{"compound": "fivefold site of GaF3(01-12)", "system": "ligand transfer F* + SiCl(CH3)3 → Cl* + SiF(CH3)3, which hands Cl to a top Ga atom (originally bonded to 5 F), 2.01 nm² supercell", "method": "HSE06-D3(BJ)//r2SCAN+rVV10", "remark": "not checked against measurements; the ligand ends on another atom", "overall reaction energy, separated reactants to separated products [eV]": -0.61, "energy of the desorbed gaseous product relative to its adsorbed state [eV]": 0.77}
{"compound": "alpha-quartz SiO2", "system": "boron–sulfur complex (BSi–SO), charge +2, spin 1/2, about C1 symmetry, nucleus: O with 2 Si at 1.59 to 1.63 Å, 3.81 Å from the atom with the most spin", "method": "DFT-HSE06", "¹⁷O HFC principal value A_ii (lowest in magnitude) [MHz]": -2.60, "¹⁷O principal hyperfine coupling constant (middle by magnitude) [MHz]": -2.68, "largest-magnitude principal value of the ¹⁷O hyperfine tensor [MHz]": -4.88, "core spin-polarisation contribution to A_iso(¹⁷O) [MHz]": 0.40}
{"compound": "α-Al2O3", "space_group": "R-3c", "system": "carbon–calcium complex (CAl–CaAl), charge -3, spin 1/2, about C1 symmetry, nucleus: O with 3 Al at 1.75 to 1.83 Å, 2.4 Å from the atom with the most spin", "method": "r2SCAN on HSE06 geometries", "remark": "in a test radical the isotropic part was over 25% off the all-electron value", "Fermi contact hyperfine coupling a_iso of ¹⁷O [MHz]": -56.2, "¹⁷O anisotropic HFCC A_aniso (A∥ = A_iso + 2A_aniso) [MHz]": -10.7}
{"compound": "2H-MoTe2", "space_group": "P63/mmc", "system": "interstitial Fe", "method": "DD-RSH-CAM", "remark": "a lower state may be missing; less sure for a partly filled d or f shell; this method missed its lab check", "charge-state transition level (+2/0) referenced to the VBM [eV]": 0.79, "charge-state transition level (+2/0) under the CBM [eV]": 0.35, "charge-state transition level (0/-1) referenced to the VBM [eV]": 0.83, "charge-state transition level (0/-1) under the CBM [eV]": 0.31}
{"compound": "NbAl3", "space_group": "I4/mmm", "system": "TiAl3-type (D022) structure, pulled in tension along [001] under a constant hydrostatic pressure of 4 GPa, other stresses allowed to relax, with stress and strain zeroed at the pressurized state", "method": "DFT-r2SCAN", "remark": "past the first instability in r2SCAN", "dilatation at 32.5% applied strain in tension [%]": 26.7}
{"compound": "amorphous GaZnO_x (Ga/Zn = 5/1)", "system": "hydroxyl's O at interstitial H (charge +1)", "method": "HSE06 ΔSCF on r2SCAN geometries", "remark": "a learned potential made the glass; without the cell's charged background, about 0.2 eV higher per unit of positive charge; some sites include a lasting rearrangement of the glass", "O 1s ⟨ΔE_b⟩ over 33 sites (zero at the mean O binding energy of the film without defects) [eV]": 1.44, "O 1s binding energy minus its mean over O atoms in the defect-free film, lowest of 33 sites [eV]": 0.62, "E_b(O 1s, highest of 33 sites) − E_b(O 1s, defect-free film mean) [eV]": 2.47, "mean O 1s core-level binding-energy shift over the 24 sites bonded to 2 Ga (relative to the O mean in the defect-free film) [eV]": 1.50, "average O 1s binding energy of the 3 sites bonded to 2 Ga and 1 Zn minus the average for O in the defect-free film [eV]": 1.31, "average O 1s binding energy of the 4 sites bonded to 1 Ga and 1 Zn minus the average for O in the defect-free film [eV]": 1.18}
{"compound": "initially bare β-Si3N4(10-10), after adsorbing 6.0 H per nm²", "system": "reaction 1/2 H2(g) → H(surface), 1.32 nm² cell", "method": "rev-vdW-DF2//r2SCAN+rVV10", "remark": "not checked against measurements; a rebuilt layer, which a real surface needn't reach", "mean reaction energy between zero coverage and this coverage [eV]": -1.53, "coverage-averaged reaction energy, 4.5 nm⁻² → this coverage [eV]": -1.38}
{"compound": "m-HfO2", "system": "tin–yttrium complex (SnHf–YHf), charge 0, spin 1/2, about C1 symmetry, nucleus: O with 3 Hf at 2.16 to 2.20 Å and 1 O at 2.23 Å, with the most spin", "method": "DFT-HSE06", "Fermi contact hyperfine coupling a_iso of ¹⁷O [MHz]": -57.1, "¹⁷O anisotropic HFCC A_aniso (A∥ = A_iso + 2A_aniso) [MHz]": -95.2, "¹⁷O nuclear quadrupole coupling e²Qq/h [MHz]": -9.78, "quadrupole asymmetry parameter": 0.13, "net spin within the atom's Voronoi cell [electrons]": 0.594, "PAW-sphere s spin population of the atom [electrons]": 0.011}
{"compound": "TiN/Al0.67Sc0.33N/TiN stack in short circuit ((0001)-oriented wurtzite film, Ti-terminated (111) electrodes)", "system": "8 cation planes thick, ordered alloy with zigzag chains of the rarer cation, rock-salt TiN strained to fit the film, abrupt single-domain model, with 1/3 H added for each outermost cation at its top interface, polarized toward the top interface, at the interface that the polarization points away from", "method": "r2SCAN+rVV10", "remark": "not checked against measurements; the electrode is strained by up to 5.6%", "vertical distance between the outermost film cations and the electrode's surface plane [Å]": 2.46, "buckling of the interfacial electrode plane [Å]": 0.08, "areal Bader charge density of the nearer half of the electrode [e/nm²]": 5.79, "average atoms-in-molecules (AIM) charge q(N) of the film's outermost nitrogen [e]": -2.18, "maximum vertical offset Δz of the film's N from its outermost cations (positive toward the electrode) [Å]": 0.85}
{"compound": "amorphous In-Zn oxide (In:Zn = 5:1)", "system": "In atom (neighbours O at 1.99, 2.02, 2.07 and 2.08 Å; nearest metal In at 3.25 Å; 2.17 Å from the defect) at an O vacancy (charge +2; the missing O was bonded to 3 In; nearest metals In at 1.9 Å, In at 2.0 Å, In at 2.2 Å, In at 3.7 Å and In at 3.9 Å)", "method": "DFT-r2SCAN", "remark": "such values missed their lab check, which had only other elements; a learned potential made the glass", "¹¹⁵In nuclear quadrupole coupling constant (C_Q) [MHz]": 294, "η (EFG)": 0.73}
{"compound": "Be-doped Σ5 (310)[001] symmetric tilt grain boundary of bcc Mo", "system": "areal solute density 1/0.78 nm⁻²", "method": "DFT-r2SCAN", "remark": "only its sign was checked against measurements", "Rice-Wang change in work of separation per solute atom, solute left in its as-cleaved position (negative if embrittling) [eV]": 0.01, "Δ(2γ_int), solute left at its as-cleaved site [J/m²]": 0.00}
{"compound": "beta-Ga2O3", "space_group": "C2/m", "system": "Be on Ga's site next to Ge on Ga's site, charge +1, spin 1/2, on the Ga site with 4 O at a mean 1.84 Å and the Ga site with 4 O at a mean 1.84 Å, about C1 symmetry, nucleus: Be with 4 O at 1.60 to 1.90 Å, part of the defect, 1.9 Å from the atom with the most spin", "method": "DD-PBE0 on HSE06 geometries", "isotropic ⁹Be HFCC a_iso [MHz]": 2.47, "dipolar hyperfine coupling constant T of ⁹Be (A∥ = a_iso + 2T) [MHz]": -1.15, "⁹Be quadrupole coupling constant [MHz]": 1.11, "net spin within the atom's Voronoi cell [electrons]": -0.006}
{"compound": "tetragonal PbTiO3", "system": "interstitial lithium (Li(i)), μ_i = μ_i(pure element) for every species", "method": "rev-vdW-DF2 with HSE06 band edges", "remark": "a lower state may be missing; not checked against measurements", "midgap formation energy [eV]": -1.11, "ground-state defect charge for E_F − E_V = E_g/2 [e]": 1}
{"compound": "biaxially strained GaAs(110) (−1.5% in plane, otherwise clean)", "system": "reaction CH3* + H* → CH4(g) (recombinative desorption) at two bonded surface atoms (Ga-CH3 and As-H), 1.31 nm² supercell", "method": "rev-vdW-DF2//r2SCAN+rVV10", "remark": "r2SCAN+rVV10 missed its lab check on barriers; a higher saddle may lie on the way", "reaction barrier [eV]": 1.42, "reverse activation energy from the adsorbed products [eV]": 1.89}
{"compound": "H-covered Ge(110)", "system": "reaction Ga(CH3)3(g) + H* → Ga(CH3)2* + CH4(g) (exchange with a surface group; the two bonds swap partners) at a surface Ge atom, 1.36 nm² supercell", "method": "ωB97M-V//r2SCAN+rVV10", "remark": "not checked against measurements", "ΔE‡ (from the adsorbed state) [eV]": 1.37, "E_TS relative to separated reactants [eV]": 0.92, "reverse activation energy from the adsorbed products [eV]": 2.11, "overall reaction barrier, maximum energy rise from any state to a subsequent state, including product desorption [eV]": 1.37}
{"compound": "reaction Ni(CH2CHCH2)(Cp)* → Ni(CH2CHCH)(Cp)* + H* on Al/Ni-terminated NiAl(110) precovered with 5.3 CH3 per nm²", "system": "supercell area of 0.94 nm²", "method": "harmonic transition-state theory on RPBE//rev-vdW-DF2", "remark": "may be too fast, as any rise to the separated fragments isn't counted", "log10 of the probability of reaction per impinging gas molecule at 300 °C, provided the layer does not block it": -21.2}
{"compound": "isolated Au adatom on monolayer WS2 under 1.5% biaxial tensile strain", "method": "r2SCAN+rVV10", "adatom–S bond length (shortest) at the lowest-barrier diffusion transition state [Å]": 2.65, "z_TS − z_top(clean) for the lowest-barrier hop [Å]": 2.05, "Bader charge at the transition state for the most favourable hop [e]": -0.01, "unsigned Hirshfeld spin moment of the adatom in the transition state for the easiest hop [μB]": 0.60}
{"compound": "B1 MgO", "system": "lithium–sodium complex (LiMg–NaMg), most stable geometry for each charge state", "method": "DD-r2SCAN", "remark": "the supercell may bias an open shell's anisotropy; not checked against measurements", "lowest (most negative or least positive) strain derivative of the formation energy among defect orientations, (001) biaxial tension, q = 0 [meV/%]": -115, "(dE_f/dε_∥)_max over orientations, (001) biaxial strain, tension positive, q = 0 [meV/%]": -96, "strain derivative of the defect formation energy for uniaxial stress along [110] (tensile strain positive), charge state 0, minimum over defect orientations [meV/%]": -89, "maximum ∂E_form/∂ε over orientations, uniaxial tension along [110] with lateral relaxation, charge state 0 [meV/%]": -19}
{"compound": "O-substituted 3C-SiC (F-43m) at a doping level of 3.0×10²¹ atoms/cm³ (6.25% of Si lattice positions)", "system": "ordered neutral dopants, lattice constants fixed at pristine r2SCAN values, dopant site symmetry mm2, SOC neglected", "method": "HSE06 on r2SCAN geometries", "remark": "not checked against measurements", "change in energy on doping of the lowest minority-spin level arising from the splitting of the conduction band edge [eV]": 0.370, "minority-spin CB edge spectral weight in the lowest split component [%]": 30, "doping-induced energy shift of the second-lowest CBM sublevel, minority spin [eV]": 0.430, "2nd-lowest E_c sublevel spectral weight (minority spin) [%]": 55}
{"compound": "Sc-terminated ScSi(010) with one Si atom 0.4 Å below the surface replaced by S", "system": "lattice parameters c < a < b, S relaxed off-site", "method": "rev-vdW-DF2", "z(S) − z(top atoms of clean surface) [Å]": 1.10, "S off-centering distance [Å]": 1.50, "d_min(S–Sc) [Å]": 2.69, "Bader net atomic charge Q(S) [e]": -1.36, "max. host atom displacement [Å]": 0.24}
{"compound": "amorphous In-Ga-Zn oxide (In:Ga:Zn = 2:1:3)", "system": "O atom (bonded to 2 In, 1 Ga and 1 Zn; 2.45 Å from the defect) at an O vacancy holding one H (charge -1; as H on metal; the missing O was bonded to 2 In, 1 Ga and 1 Zn; nearest metals In at 1.8 Å, In at 2.2 Å, Ga at 2.4 Å, Zn at 2.8 Å and Zn at 3.4 Å)", "method": "DFT-r2SCAN", "remark": "such values missed their lab check; a learned potential made the glass; it may ionize in a larger cell; metals trap two of the electrons, and in HSE06 such forms are almost never as stable as charge +1; includes a lasting rearrangement of the glass; the sign means little, as η is near 1", "nuclear quadrupole coupling constant C_Q of ¹⁷O [MHz]": -1.52, "η (EFG)": 0.92}
{"compound": "EtSH adsorbed on bare Si(111), with adatoms and rest atoms (2×2)", "system": "coverage 0.65 per nm², reacted: split into C2H5S (on Si) and H (on Si), 1 S-H bond opened", "method": "rev-vdW-DF2//r2SCAN+rVV10", "remark": "the same calculation in r2SCAN+rVV10 missed its lab check; other products may be lower", "adsorption energy with surface reaction, referenced to the gas-phase molecule (exothermic negative) [eV]": -2.26}
{"compound": "Ga DB backed by three As atoms near the GaAs(110)/HfO2 interface", "system": "1.0 Å into the GaAs from interface 1, the upper (110) face of GaAs against HfO2, total charge 0, reaction: Ga-H → bare Ga + H in a nearby bond", "method": "DFT-r2SCAN", "remark": "one path at one site in one model; the bonds that change differ from those named; not checked against measurements", "activation energy of the forward reaction [eV]": 1.71, "back-reaction barrier, E_b,rev [eV]": 0.53, "energy of reaction (final minus initial state) [eV]": 1.18}
{"compound": "hydroxylated wurtzite ZnO(10-10), with 3.0 terminal OH, 3.0 bridging OH and 3.0 H2O per nm²", "system": "etch step *Zn + *OH + HF(g) + HF(g) → *Zn-F + HF(g) + H2O(g) (HF turning OH into H2O, with a second HF as the proton's relay), cell area 1.34 nm²", "method": "RPBE//r2SCAN+rVV10", "remark": "not checked against measurements", "co-adsorption energy of the two reactant molecules (negative if bound) [eV]": -0.39, "overall reaction energy (isolated reactants to isolated products) [eV]": -0.39, "energy of the adsorbed products relative to the separated reactants [eV]": -1.05, "E_des (both gaseous products together) [eV]": 0.66}
{"compound": "reactant complex of the gas-phase protolysis Ir(acac)(cod) + HCOOH → Ir(HCOO)(cod) + Hacac", "system": "singlet; Hacac: acetylacetone (enol), acac: acetylacetonate, cod: 1,5-cyclooctadiene", "method": "PW6B95-D3(BJ)//ωB97X-D3(BJ)", "remark": "not checked against measurements", "298 K enthalpy referenced to the isolated reactants [kJ/mol]": -34.6}
{"compound": "4H-SiC", "system": "silicon–titanium complex (SiC–TiSi), 4H polytype, charge +1, spin 1/2, on the quasi-cubic site of C and the quasi-cubic site of Si, about C3v symmetry, nucleus: Si with 3 Si at 2.19 to 2.20 Å and 1 Ti at 2.49 Å, part of the defect and with the most spin", "method": "PBEsol on HSE06 geometries", "net spin within the atom's Voronoi cell [electrons]": 0.292}
{"compound": "W", "space_group": "Im-3m", "system": "ledge along [01-1] characteristic of vicinal planes tilted towards (111) from the (211) face, obtained from the unreconstructed stepped (433) surface with single-layer steps and 6.4 Å terraces", "method": "r2SCAN+rVV10 on rescaled PBEsol geometries", "remark": "such dipoles came out smaller than the few measured ones", "step-induced dipole moment μ per edge repeat (μ > 0 lowers the work function) [D]": 0.172}
{"compound": "TS of the protolysis Ga(CH3)3(g) + CH3CH(CH3)OH(g) → Ga(CH3CH(CH3)O)(CH3)2(g) + CH4(g)", "system": "via the spin-singlet route", "method": "ωB97X-D3(BJ)", "imaginary frequency ν‡ (absolute value) [cm⁻¹]": 1385, "length of the additional Ga-H bond between the two reactants [Å]": 1.86, "Mayer bond order (MBO) of the additional Ga–H bond linking the reactants": 0.12, "sum of Hirshfeld atomic charges Σq over the fragment from reactant 1 [e]": 0.04}
{"compound": "wurtzite GaN", "space_group": "P63mc", "system": "cadmium–iron complex (CdGa–FeGa), charge -1, spin 5/2, about Cs symmetry, nucleus: Cd with 4 N at 2.17 to 2.19 Å, part of the defect, 3.19 Å from the atom with the most spin", "method": "DFT-HSE06", "net spin within the atom's Voronoi cell [electrons]": 0.010, "PAW-sphere s spin population of the atom [electrons]": 0.001, "spin-up minus spin-down p occupation in the atom's PAW sphere [electrons]": 0.005, "d-projected spin magnetization within the atom's PAW sphere [electrons]": 0.006, "f-projected spin magnetization within the atom's PAW sphere [electrons]": 0.001}
{"compound": "gas-phase ion-pair formation e⁻ + AlCl2(iPr-amd) → AlCl(iPr-amd)⁺ + Cl⁻ + e⁻", "system": "iPr-amd: N,N'-diisopropylacetamidinato", "method": "r2SCAN-D4//ωB97X-D3(BJ)", "remark": "not checked against measurements", "thermochemical threshold E_th(0 K) [eV]": 7.22}
{"compound": "zinc-blende GaP", "space_group": "F-43m", "system": "osmium replacing gallium (OsGa), N↑ − N↓ equivalent to 0 μB at q = +1 and 1 μB at q = 0", "method": "DD-r2SCAN", "remark": "such values missed their lab check", "luminescence band width at 0 K for capture of an electron by the defect with charge +1 [eV]": 0.15, "emission bandwidth at 0 K for hole capture by a center of charge 0 [eV]": 0.15}
{"compound": "borophosphosilicate glass with three B and two P to 14 Si (modelled as Si28B6P4O75)", "system": "reaction Si-O + H2S → Si-SH + H-O of one molecule with one Si-O bond, at one 1.66 Å bond picked for a low transition state, with the attacked Si bonded to 4 O, and the leaving O to 1 P and 1 Si at an angle of 123° to the bond", "method": "r2SCAN on r2SCAN+rVV10 geometries", "remark": "barely checked against measurements; the glass is a bond-switching model; other bonds change too; probably about 0.2 eV too low, to judge by coupled cluster on molecules; includes a lasting rearrangement of the glass", "TS energy (relative to the isolated molecule and bare glass) [eV]": 1.35}